Ba2AgAu2 (P4/mbm) by r²SCAN => average Bader charge of Ba 1.28 e, average Bader charge of Ag -0.54 e, average Bader charge of Au -1.02 e
MnOSe (Pnma) by r2SCAN+rVV10 => mean Mn Bader volume 8.4 Å3, mean O Bader volume 12.8 Å3, mean Se Bader volume 25.6 Å3
YSc2Al6 (P6/mmm) by r²SCAN (remark: metallic, and in good metals electrons carry most of the heat) => Pugh ratio (K/G) 1.20, longitudinal sound velocity v_L 7.42 km s⁻¹, transverse speed of sound 4.66 km s⁻¹, mean sound speed 5.13 km s⁻¹, Debye temperature 572 K, minimum lattice thermal conductivity 1.3 W/m-K
C13H19N5O3 (P-1) by r2SCAN+rVV10 => calculated smallest valence-to-conduction band separation at the same k-point 3.78 eV
HfTi4Bi4 (I4/m) by r²SCAN => logarithmic volume derivative of the magnetic moment 0.82, modulus of hydrostatic compression 54.3 GPa
ThCN (C2/m) by r2SCAN shifted to the HSE06 gap => n_∞ 2.50, ε_∞ 6.26, n at 589 nm 2.63, birefringence in the long-wavelength limit 0.188, refractive-index anisotropy at 589 nm 0.227, absorption threshold for vertical transitions at α = 1 μm⁻¹ 3.09 eV
Rb2PaWO6 (Fm-3m) by r²SCAN => net magnetization 0.1 Bohr magnetons per atom
K2TlVTe4 (I-42m) by r2SCAN+rVV10 => formation energy from the elements -0.7 eV atom⁻¹
FrCdCmSe3 (Cmcm) by r2SCAN+rVV10 => cell volume per atom 33 A^3/atom
C9H11NO6S (P-1) by r2SCAN+rVV10 => 24 component of the elastic stiffness tensor in Voigt notation -3.5 GPa, 25 component of the elastic stiffness tensor in Voigt notation 3.8 GPa, 26 component of the elastic stiffness tensor in Voigt notation -2.9 GPa, 34 component of the elastic stiffness tensor in Voigt notation 7.6 GPa, 35 component of the elastic stiffness tensor in Voigt notation 7.4 GPa, 36 component of the elastic stiffness tensor in Voigt notation -1.4 GPa
Ti2Pd3Al (Cmmm) by r²SCAN => mean Ti Bader volume 10.9 Å3, mean Pd Bader volume 21.0 Å3, mean Al Bader volume 6.1 Å3
MgCr3Am4O12 (P-1) by r2SCAN+U => magnetisation μ_0M 1.33 T, DOS spin polarization at E_F 100 %
Zn3Ga2 (R-3m) by r²SCAN => spectral width of the hyperbolic regime 0.00 eV, interband ε_2 averaged over 800–2500 nm 86
Mg2MnRh3 (Cmmm) by r²SCAN => DOS(E_F) 0.47 per eV per atom
Y3P2Se (Immm) by r²SCAN => worst-axis ρ_0λ 24.3 ×10⁻¹⁶ Ω m²
K3La2AcSe6 (C2/m) by HSE06 => calculated band gap 3.1 eV